At the HSE06 level, TiMg3BaN4 in #8 shows a calculated least direct gap of 3.63 eV.
Experiment gives AgAsSe2 (rocksalt (B1), Fm-3m) a band gap of 0.9 eV. At the HSE06 level, AgAsSe2 in #166 shows a calculated least direct gap of 1.23 eV.
In the lab, SiC (3C, F-43m) shows a smallest direct gap of 5.8 eV (X5v-X1c critical point transition, assigned with band calculation, reflectivity). At the PBE level, SiC in #166 shows a calculated least direct gap of 1.82 eV.
According to HSE06, Cs3BAs2 in #15 has a calculated least direct gap of 2.33 eV.
At the HSE06 level, CoY2TlO5 in #71 shows a calculated least direct gap of 2.33 eV.
At the HSE06 level, Ta2MgS4 in #58 shows a calculated least direct gap of 0.85 eV.
According to r2SCAN, Na6Si2O7 in #1 (no spin) has a calculated least direct gap of 3.78 eV.
At the r2SCAN level, Li2Pd2O5 in P21/m shows a calculated least direct gap of 1.39 eV.
At the HSE06 level, BiAgOS in #129 shows a calculated least direct gap of 1.76 eV.
According to HSE06, TlAuBr3 in C2/m has a calculated least direct gap of 1.01 eV.
At the HSE06 level, RaTiF6 in Fm-3m shows a calculated least direct gap of 7.31 eV, a density of 3.43 g/cm³ and an energy above competing phases of 30 meV/atom.
According to r2SCAN+rVV10, PdCsF5 in #71 (no spin) has a calculated least direct gap of 1.99 eV.
At the r2SCAN+rVV10 level, K4Rb5I9 in #83 shows a calculated least direct gap of 4.06 eV.
At the HSE06 level, Ga3ZnLu3Si2O14 in #150 shows a calculated least direct gap of 4.83 eV, a density of 6.71 g/cm³ and an energy above competing phases of 120 meV/atom.
According to HSE06, alpha-W2PrLiO8 (remark: 4f levels left out) has a calculated least direct gap of 5.24 eV.
At the HSE06 level, Li6Zn5O8 in F222 shows a calculated least direct gap of 3.70 eV.
At the r2SCAN level, MnNaF3 in #146 shows a calculated least direct gap of 2.55 eV.
At the HSE06 level, RhSeCl in #156 shows a calculated least direct gap of 2.40 eV.
According to r2SCAN+rVV10, SnP2Se6 in #5 has a calculated least direct gap of 1.02 eV.
At the HSE06 level, SrCaZn4N4 in P-3m1 shows a calculated least direct gap of 1.77 eV.
At the PBE0 level, AlCs2F5 in #123 shows a calculated least direct gap of 8.60 eV and a density of 3.79 g/cm³.
According to HSE06, RbAuI3 in I4/mmm has a calculated least direct gap of 0.70 eV.
At the HSE06 level, Nd6O8(O2) in C2/m (remark: 4f levels left out) shows a calculated least direct gap of 5.43 eV.
According to r2SCAN+U, CaNiTe2O6 in #15 has a calculated least direct gap of 3.38 eV.
In the lab, OsSi (P213) shows a band gap of 0.34 eV (cubic FeSi type, 300 K). At the HSE06 level, FeSi-type OsSi in P213 shows a calculated least direct gap of 1.19 eV.
At the r2SCAN level, Ra11Sb4Se5 in #12 shows a calculated least direct gap of 0.58 eV.
In the lab, NaCl (Fm-3m) shows a density of 2.16 g/cm³ (300 K). In the lab, NaCl (NaCl structure, Fm-3m) shows a band gap of 8.6 eV. At the r2SCAN0 level, CsCl-type NaCl shows a calculated least direct gap of 7.22 eV, a density of 2.35 g/cm³ and an energy above competing phases of 163 meV/atom.
According to HSE06, HgO in #167 has a calculated least direct gap of 2.10 eV.
Experimentally, NaSbSe2 (Fm-3m) has a band gap of 1.3 eV (298 K, approximate). Experimentally, NaSbSe2 (β, NaCl type, high-temperature modification, Fm-3m) has a density of 4.73 g/cm³ (X-ray density). At the HSEsol level, NaSbSe2 in C2/c shows a calculated least direct gap of 0.95 eV, a calculated band gap with spin-orbit coupling of 0.86 eV, a density of 4.77 g/cm³ and an energy above competing phases of -54 meV/atom.
According to PBE, delafossite CuYO2 in #166 has a calculated least direct gap of 2.72 eV.
At the HSE06 level, AgCs2AsBr6 in #225 shows a calculated least direct gap of 2.64 eV.
According to r2SCAN, CaLi2H4 in #63 has a calculated least direct gap of 3.89 eV.